Calculated properties

According to detailed balance with unit sticking on optB88-vdW//rev-vdW-DF2, SiCl3OCH3/ZrSi2(021) (c < a < b setting, Si-terminated) (remark: the same calculation in rev-vdW-DF2 missed its lab check on binding energies; an adsorbed state has a lower form, perhaps behind a barrier) has a log10 of the desorption rate constant in s⁻¹ at 200 °C of 11.4, a log10 of the desorption rate constant in s⁻¹ at 300 °C of 12.3 and a log10 of the desorption rate constant in s⁻¹ at 400 °C of 12.8.
At the detailed balance with unit sticking on RPBE//rev-vdW-DF2 level, Al(CH3)ClF* on Al/Ru-terminated RuAl(110) (remark: the same calculation in rev-vdW-DF2 missed its lab check on binding energies) shows a log10 of the desorption rate constant in s⁻¹ at 200 °C of 7.5, a log10 of the desorption rate constant in s⁻¹ at 300 °C of 9.2 and a log10 of the desorption rate constant in s⁻¹ at 400 °C of 10.4.